Within r2SCAN meta-GGA, Ba3Sr3Pb2SiGe3 in C2 is found to have an enthalpy of formation of -0.7 eV atom⁻¹.
Within TM, LaPt3B in P4mm is found to have an enthalpy of formation of -0.8 eV atom⁻¹.
Ga4Al3NAs6 in R3m was studied in DFT (PBEsol), where its enthalpy of formation equals -0.3 eV atom⁻¹.
Within SevenNet-0 (machine-learned potential), Ni5Ag3 in Cmmm is found to have an enthalpy of formation of 0.2 eV atom⁻¹.
Nb2Hf2S7Te in Pm was studied in DFT-LDA (remark: doubtful: it includes the strain energy of another functional's geometry), where its enthalpy of formation equals -1.2 eV atom⁻¹.
Within r2SCAN+SOC, LaPtPb2Si in I4mm is found to have an enthalpy of formation of -0.5 eV atom⁻¹.
NaSrPbNbO6 in F-43m was studied in DFT (PBEsol), where its enthalpy of formation equals -2.2 eV atom⁻¹.
CaIn2Bi2 in P63/mmc was studied in DFT (PBEsol), where its enthalpy of formation equals -0.3 eV atom⁻¹.
Within AM05, CsKMg2BiSb in Aem2 (remark: doubtful: it includes the strain energy of another functional's geometry) is found to have an enthalpy of formation of -0.6 eV atom⁻¹.
Within PET-MAD-S 1.6 (machine-learned potential), Cs4RbKP2 in P-6m2 is found to have an enthalpy of formation of -0.3 eV atom⁻¹.
Within rSCAN, hafnium monosilicide in P63/mmc (remark: doubtful: it includes the strain energy of another functional's geometry) is found to have an enthalpy of formation of -0.2 eV atom⁻¹. In the lab, HfSi (Pnma) shows a formation enthalpy of -0.737 eV/atom (298 K, listed as formation energy).
Within r2SCAN meta-GGA, Zr4IrRhCo2 in Amm2 is found to have an enthalpy of formation of -0.6 eV atom⁻¹.